Calculated properties

r2SCAN meta-GGA predicts that a (001)-oriented PdSmSn surface [Pnma, no. 62] (Sm termination above PdSn) has a tensile surface stress averaged over directions of 1.5 N/m. r2SCAN meta-GGA predicts that a (011̄2)-oriented Li₄Nb₃O₁₂Ta surface [R3, no. 146] (half a layer of O termination above 2 Li, 2 O and TaNb and, on the other side, half a layer of O termination above 2 O and 2 Nb) has a mean surface energy of 1.44 J/m² and a mean tensile surface stress averaged over directions of -1.1 N/m. r2SCAN with HSE06 band edges gives a Ba vacancy defect (VBa) in Ba₄MgN₆Si₂ [Fddd, no. 70] (16g (0.12, 0.12, 0.47)) (remark: further charges may be stable) a zero phonon line (electron capture at charge -1) of 1.85 eV, a relaxation energy (electron capture at charge -1) of 0.62 eV, a mean phonon energy (electron capture at charge -1) of 66 meV, a lower bound on the Huang Rhys factor (electron capture at charge -1) of 9.5, a classical barrier to nonradiative capture (electron capture at charge -1) of 0.60 eV and an emission peak if radiative (electron capture at charge -1) of 1.22 eV. r2SCAN meta-GGA predicts that a random alloy of Y0.238La0.762OF [P4/nmm] has a mean nearest neighbour distances (Y–O) of 2.27 Å, a mean nearest neighbour distances (Y–F) of 2.55 Å, a mean nearest neighbour distances (La–O) of 2.38 Å and a mean nearest neighbour distances (La–F) of 2.61 Å. r2SCAN with HSE06 band edges gives a Mg vacancy defect (VMg) in Cd₂MgS₃ [Imm2, no. 44] (remark: further charges may be stable) a zero phonon line (electron capture at charge -1) of 1.19 eV, a relaxation energy (electron capture at charge -1) of 0.61 eV, a mean phonon energy (electron capture at charge -1) of 23 meV, a lower bound on the Huang Rhys factor (electron capture at charge -1) of 26.0, a classical barrier to nonradiative capture (electron capture at charge -1) of 0.14 eV and an emission peak if radiative (electron capture at charge -1) of 0.58 eV. HSE06 hybrid DFT gives a (100)-oriented Mn₂O₁₄P₄Si surface [C2/c, no. 15] (Mn termination above O, from the bulk band edges) an electron affinity of 1.18 eV. r2SCAN+rVV10 with HSE06 band edges gives a K vacancy defect (VK) in KF·2H₂O [Pmc2₁, no. 26] (remark: further charges may be stable) a unpaired electrons (charge 0) of 1 and a unpaired electrons (charge -1) of 0.00. r2SCAN meta-GGA gives a (010)-oriented 2-manganese tetraphosphide surface (P termination above P and Mn) an outer atoms move out from slab middle (P) of -0.07 Å.